DFT results

At the r2SCAN ΔSCF level, an O atom (neighbours Ga at 1.90 Å (which has 4 O), Zn at 1.90 Å (4 O), In at 2.10 Å (6 O), In at 2.47 Å (6 O)) in amorphous In-Ga-Zn oxide (In:Ga:Zn = 1:2:1) (defect-free, quenched sample 3) (remark: not checked against measurements; a learned potential made the glass) shows an O 1s chemical shift in binding energy, referenced to the average of all O sites in the defect-free film of -0.13 eV.